{"formula": "SiH3N(CH3)2* → N(CH3)2* + SiH3* over Ni-terminated δ-Ni2Si (100) (b < a < c)", "xc": "r2SCAN+rVV10//rev-vdW-DF2", "remark": "not checked against measurements", "energy change of the surface reaction, each species adsorbed on its own [eV]": -0.41}
{"formula": "a-Si3N4 surface bearing 4.3 NH2 groups and 4.3 NH groups per nm²", "case": "reaction NH2* + MeSH → SMe* + NH3 (MeSH = methanethiol), 1.16 nm² cell, gas at 10 Pa", "xc": "transition-state theory on ωB97M-V//r2SCAN+rVV10", "remark": "not checked against measurements; its edge-sharing tetrahedra may be unusually reactive; one patch of a glass that a learned potential made; the slab has a lower form", "EA (Arrhenius) for volatile product desorption at 250 °C [eV]": 0.46, "common logarithm of k_des in s⁻¹ for the volatile product at 250 °C": 10.2}